{"formula": "MnIrO4", "sg": "Cmmm", "case": "temperature: 300", "xc": "Boltzmann equation in r²SCAN", "mean phonon Γ/ω (r2SCAN, 300 K) [%]": 0.9, "proportion of the phonon thermal conductivity due to interband tunnelling at room temperature in r2SCAN [%]": 0.40}
{"formula": "ScGaBr", "sg": "P-3m1", "xc": "Boltzmann equation in r²SCAN+rVV10", "mean phonon Γ/ω (r2SCAN, 300 K) [%]": 1.6}
{"formula": "matlockite (PbClF)", "sg": "P4/nmm", "xc": "Boltzmann equation in r²SCAN", "mean phonon Γ/ω (r2SCAN, 300 K) [%]": 10.7}
{"formula": "In2SnSe", "sg": "I-42d", "xc": "Boltzmann equation in r²SCAN", "mean phonon Γ/ω (r2SCAN, 300 K) [%]": 2.0}
{"formula": "vacancy-ordered double perovskite cesium tellurium chloride", "xc": "Boltzmann equation in r²SCAN", "mean phonon Γ/ω (r2SCAN, 300 K) [%]": 11.6}
{"formula": "CaGd2Te4", "sg": "I-42d", "case": "temperature: 300", "xc": "Boltzmann equation in r²SCAN", "mean phonon Γ/ω (r2SCAN, 300 K) [%]": 6.4, "proportion of the phonon thermal conductivity due to interband tunnelling at room temperature in r2SCAN [%]": 45.05}
{"formula": "pyrope (Mg3Al2Si3O12)", "xc": "Boltzmann equation in r²SCAN", "mean phonon Γ/ω (r2SCAN, 300 K) [%]": 3.9}
{"formula": "Ag2SiTe2Se", "sg": "Cmc21", "xc": "Boltzmann equation in r²SCAN", "mean phonon Γ/ω (r2SCAN, 300 K) [%]": 9.5}
{"formula": "CaGd4ON4", "sg": "I4/m", "xc": "Boltzmann equation in r²SCAN", "mean phonon Γ/ω (r2SCAN, 300 K) [%]": 2.2}
{"formula": "Ho2C2Te", "sg": "C2/m", "case": "temperature: 300", "xc": "Boltzmann equation in r²SCAN", "mean phonon Γ/ω (r2SCAN, 300 K) [%]": 1.6, "ratio of coherence conductivity κ_c to total lattice thermal conductivity κ_L at room temperature (BTE with the r2SCAN functional) [%]": 1.00}
{"formula": "Cu2SnSe2S", "sg": "Cc", "case": "temperature: 300", "xc": "Boltzmann equation in r²SCAN", "mean phonon Γ/ω (r2SCAN, 300 K) [%]": 4.0, "proportion of the phonon thermal conductivity due to interband tunnelling at room temperature in r2SCAN [%]": 4.27}
{"formula": "Sc2SiTe", "sg": "P63/mmc", "case": "temperature: 300", "xc": "Boltzmann equation in r²SCAN", "mean phonon Γ/ω (r2SCAN, 300 K) [%]": 0.7, "ratio of coherence conductivity κ_c to total lattice thermal conductivity κ_L at room temperature (BTE with the r2SCAN functional) [%]": 1.10}